DFT results

We ran DFT-r2SCAN on CaAuAl<sub>3</sub> [I4mm, #107] and found that its Ca 3d projected DOS at the Fermi level (states/eV per Ca atom) is 0.29, its Au 5d projected DOS at the Fermi level (states/eV per Au atom) is 0.075 and its Al 3p projected DOS at the Fermi level (states/eV per Al atom) is 0.37.

When Ti<sub>3</sub>Rh<sub>4</sub>Au [R-3m, #166] is calculated with DFT-r2SCAN, the Ti 3d projected DOS at the Fermi level (states/eV per Ti atom) is 0.74, the Rh 4d projected DOS at the Fermi level (states/eV per Rh atom) is 0.44 and the Au 5d projected DOS at the Fermi level (states/eV per Au atom) is 0.072.

We ran DFT-r2SCAN on Sc<sub>2</sub>CoAs [P2<sub>1</sub>/m, #11] and found that its Sc 3d projected DOS at the Fermi level (states/eV per Sc atom) is 0.23, its Co 3d projected DOS at the Fermi level (states/eV per Co atom) is 0.37, its As 4s projected DOS at the Fermi level (states/eV per As atom) is 0.009 and its As 4p projected DOS at the Fermi level (states/eV per As atom) is 0.12.

We ran DFT-r2SCAN on La2Pt3InSn4 [P-4m2] and found that its La 5d projected DOS at the Fermi level (states/eV per La atom) is 0.48, its La 4f projected DOS at the Fermi level (states/eV per La atom) is 0.11, its Pt 5d projected DOS at the Fermi level (states/eV per Pt atom) is 0.18, its In 5s projected DOS at the Fermi level (states/eV per In atom) is 0.042, its In 5p projected DOS at the Fermi level (states/eV per In atom) is 0.14 and its Sn 5s projected DOS at the Fermi level (states/eV per Sn atom) is 0.047.

We ran DFT-r2SCAN on Heusler Co2HfSn [Fm-3m] and found that its Co 3d projected DOS at the Fermi level (states/eV per Co atom) is 0.13, its Hf 5d projected DOS at the Fermi level (states/eV per Hf atom) is 0.29, its Sn 5s projected DOS at the Fermi level (states/eV per Sn atom) is 0.006 and its Sn 5p projected DOS at the Fermi level (states/eV per Sn atom) is 0.096.

We ran DFT-r2SCAN on YIr3Si7 [R-3c] and found that its Y 4d projected DOS at the Fermi level (states/eV per Y atom) is 0.013, its Ir 5d projected DOS at the Fermi level (states/eV per Ir atom) is 0.012 and its Si 3p projected DOS at the Fermi level (states/eV per Si atom) is 0.007.

When Ca<sub>4</sub>MgAg<sub>5</sub> [P4/mmm, #123] is calculated with DFT-r2SCAN, the Ca 3d projected DOS at the Fermi level (states/eV per Ca atom) is 0.73 and the Ag 4d projected DOS at the Fermi level (states/eV per Ag atom) is 0.029.

When LaMgNi<sub>2</sub>Ge<sub>2</sub> [P-3m1, #164] is calculated with DFT-r2SCAN, the La 5d projected DOS at the Fermi level (states/eV per La atom) is 0.88, the La 4f projected DOS at the Fermi level (states/eV per La atom) is 0.094, the Ni 3d projected DOS at the Fermi level (states/eV per Ni atom) is 0.72, the Ge 4s projected DOS at the Fermi level (states/eV per Ge atom) is 0.023 and the Ge 4p projected DOS at the Fermi level (states/eV per Ge atom) is 0.54.